Computed values

## ZnPtSb (F-43m)
PET-MAD-S 1.6 (machine-learned potential) results
lowest ω_opt(Γ) (< 0 if imaginary): 129.3 cm^-1

## RbH (P63/mmc), in the unit cell of CsH
GGA-PBEsol results
lowest ω_opt(Γ) (< 0 if imaginary): 42.51 cm^-1
average electronic part of the relative permittivity: 2.852
long-wavelength refractive index n∞ averaged over polarisation directions: 1.689
birefringence n∥ − n⊥ relative to the optic axis: 0.018

## ordered Ni2Sn0.5Si0.5O4 (F-43m), at 8 gigapascals
r²SCAN results
lowest ω_opt(Γ) (< 0 if imaginary): 150.1 cm^-1

## Ag2AuTlTiS4 (P-42m)
HSE results
lowest ω_opt(Γ) (< 0 if imaginary): 21.07 cm^-1